Sn5SSe2Te2 (space group Imm2) (+3% biaxial strain in the (100) plane, other dimensions held) was studied in DFT (PBEsol), where its energy difference ΔE with respect to the unstrained lattice equals 13.98 meV/atom and its direction-averaged in-plane stress σip (positive for tension) equals 2.474 GPa.
Within PET-MAD-S 1.6 (machine-learned potential), Zr3Nb3C2N4 (space group P4mm) (+3% biaxial strain in the (001) plane, other dimensions held) is found to have an energy difference ΔE with respect to the unstrained lattice of 35.95 meV/atom and a direction-averaged in-plane stress σip (positive for tension) of 15.85 GPa.
ScIn2GaO6 (space group R3) (-2.4% uniaxial strain along [11-20]) was studied in MACE-MPA-0+D3(BJ) (machine-learned potential), where its energy difference ΔE with respect to the unstrained lattice equals 4.126 meV/atom and its uniaxial stress (tension positive) equals -4.542 GPa.
Within Stillinger-Weber (force field), a sheet of WTe2 (+0.8% uniaxial strain in its plane, at right angles to a shortest lattice vector) is found to have an energy difference ΔE with respect to the unstrained lattice of 0.611 meV/atom and a uniaxial stress (tension positive) of 0.662 N/m.